Simulation summary

| Compound | Space group | Case | Theory | Remark | net spin moment [μB/atom] | experimental value |
|---|---|---|---|---|---|---|
| orthorhombic Cr2Pd3Pt3 | Fmmm | - | HISS | not the ground state | 0.19 | - |
| rhombohedral Ru2CoNi2Al3 | R3m | +3% uniaxial deformation along [1-100], cell otherwise fixed | HSEsol | doubtful: the cells may be in different spin or electronic states, so their differences needn't come from the stated change | 0.41 | - |
| tetragonal Ti2FeIr2CuGa2 | P-4m2 | -0.5% equibiaxial strain in (001) | BEEF-vdW | - | 0.15 | - |
| alpha-TeVO4 | - | +1.5% equibiaxial strain in (100) | r2SCAN | - | 0.17 | - |
| hexagonal SrFe2O6 | P6_3/mcm | lattice fixed to that of SrRu2O6 | PBEsol+U | - | 0.67 | - |
| monoclinic NaCa2Fe2N3 | Cc | - | PBEsol | - | 0.00 | - |
| rhombohedral SrCo3 | R-3m | lattice fixed to that of SrCu3 | LDA | - | 1.00 | - |
| trigonal FeSb2O6 | P-31m | ordered, space group P-31m, 67% unlike pairs | PBEsol | - | 0.45 | - |
| Cu2Sb-type MnAlGe | P4/nmm | (001) in-plane biaxial strain of -2.25%, no out-of-plane cell relaxation | PBEsol | - | 0.60 | unstrained MnAlGe (Cu2Sb type, P4/nmm): saturation moment per atom = 0.567 μB |
| tetragonal CaRhCoP2 | I-4m2 | - | N12 | - | 0.11 | - |
| monoclinic NiPS3 | C2/m | - | HSE06 | - | 0.00 | - |
| monoclinic NiFe2Se4 | C2/m | -2.25% equibiaxial strain in (001) | LDA | - | 0.46 | - |
| Au2MnGeSe4 | I-42m | - | r2SCAN-L | - | 0.62 | - |
| rhombohedral Ca2Co3Zn | R-3m | lattice fixed to that of Ca2Rh3Zn | r2SCAN | - | 0.59 | - |
| V2Hf2O7 | C2/m | - | PBEsol | - | 0.36 | - |
| trigonal Mn3Si2Te6 | P-31c | 4.5 GPa | r2SCAN | not the ground state | 1.04 | - |
| Ca2OsBiO6 | R-3 | -3% biaxial strain in the (0001) plane, other dimensions held | r2SCAN | - | 0.30 | - |
| FeIn2S4 | I-4 | -1.5% biaxial strain in the (110) plane | vdW-DF2 | - | 0.57 | - |
| tetragonal Mn2GaAl | P4/mmm | - | r2SCAN | - | 1.65 | - |
| trigonal Mo3MnIn2C2 | P3m1 | - | BEEF-vdW | - | 0.25 | - |
| hexagonal VZnGa | P6_3/mmc | 1.5 GPa | r2SCAN | - | 0.53 | - |
| Ti2Cu3Ni | Cmmm | on the lattice of Ti2Cu3Al | optB88-vdW | - | 0.27 | - |
| tetragonal TiMoCu4Ag2 | P-4m2 | - | HISS | - | 0.77 | - |
| trigonal HfVS3Te | P3m1 | - | rev-vdW-DF2 | - | 0.18 | - |
| orthorhombic CoRhPt4 | Cmmm | - | LAK | - | 0.85 | - |
| D019 Fe3Ga | - | -1% axial strain in the [0001] direction | LDA | - | 1.48 | - |
| Rh3Co4Ni | Pm | - | SOGGA | - | 1.10 | - |
| trigonal V2TeSe6 | P-31m | lattice fixed to that of Sn2TeSe6 | BEEF-vdW | - | 0.22 | - |
| tetragonal Pt2Ni2CoRu3 | I4mm | - | PBEsol | - | 0.10 | - |
| trigonal Ir2CoPdSi2 | P3m1 | - | PBEsol | - | 0.12 | - |
| U4Te3O4 | I4/mmm | - | optPBE-vdW | - | 0.91 | - |
| monoclinic FeMn2Ni | P2/m | lattice fixed to that of FePd2Ni | AM05 | - | 2.35 | - |